First-principles data

At the HSE level, a (001) slab of monoclinic Sn4Ni2Co (C2/m, no. 12) (film 15.0 angstroms in thickness) (remark: doubtful: it includes the strain energy of another functional's geometry) shows a surface formation energy of 0.88 J/m².
At the HSE level, a (0001) slab of rhombohedral Co2Fe2Ge (R-3m, no. 166) (film 8.2 angstroms in thickness) (remark: doubtful: it includes the strain energy of another functional's geometry) shows a surface formation energy of 2.44 J/m².
According to GGA-PBEsol, a (010) slab of monoclinic Co3PdSiGe3 (Cm, no. 8) (film 8.9 angstroms in thickness) (remark: doubtful: the cell's symmetry or starting geometry may have kept it from a lower structure) has a surface formation energy of 1.64 J/m².
According to EAM (force field), a (100) slab of tetragonal Al2Ta3 (P4/mbm, no. 127) (film 17.3 angstroms in thickness) has a surface formation energy of 1.06 J/m².
According to HSE, a (100) slab of tetragonal Zn3SSe2 (I-4m2, no. 119) (film 7.8 angstroms in thickness) has a surface formation energy of 0.38 J/m².
According to HSE, the (100) surface of SrAu4ZnIn (I-4m2) (3.5 Å film) (remark: doubtful: it includes the strain energy of another functional's geometry) has a surface formation energy of 0.88 J/m².
According to MS-B86bl, a (100) slab of tetragonal Rh2ThB2C (I4/mmm, no. 139) (film 7.7 angstroms in thickness) (remark: doubtful: it includes the strain energy of another functional's geometry) has a surface formation energy of 2.21 J/m².
According to MACE-MPA-0+D3(BJ) (machine-learned potential), the (001) surface of TiSiO4 (P-421m) (11.4 Å film) has a surface formation energy of 2.37 J/m².